{"formula": "Hg5S3SeTe", "sg": "R3m", "case": "-1.5% biaxial strain in the (0001) plane", "xc": "Stillinger-Weber (force field)", "volume [Å^3/atom]": 27}